Computed values

Task: estimate the r²SCAN result for Co substituting on the Si site at the (211) twin interface in C11b-type WSi2 (solute swapped for a Si atom 1.2 Å from the plane of the boundary, one per 0.85 nm² of boundary area) (remark: not checked against measurements; may not be fully relaxed).
Answer: segregation energy relative to a substitutional site in bulk WSi2 (negative = favorable segregation) -0.59 eV

Q: What does r2SCAN+rVV10 give for a gain peak (mostly the rock of CH3 bonded to N; the lower in wavenumber of 2 such) in the infrared difference spectrum (after less before, reacting groups only, field normal to the surface, 20 cm-1 line width) of the step O-H* + Hf(NMe2)4 → O-Hf(NMe2)3* + HNMe2 on AlN(10-10) fully covered with Al–OH and N–H groups (one adsorbate per top-layer Al or N) (0.9 nm² supercell) (remark: not checked against measurements; noisy force constants; the product may have lower forms)?
A: The IR band strength gained per cell, quoted for a single line with the same peak height is 2.0 km/mol.